First-principles data

Crystal, Space group, Theory, Remark, Mixing energy relative to Ga₂VPO₈ and Ga₂NbPO₈ in the P-4 structure [meV/atom]
Ga4NbVP2O16, I-4, PBEsol0, doubtful: it includes the strain energy of another functional's geometry, -0.219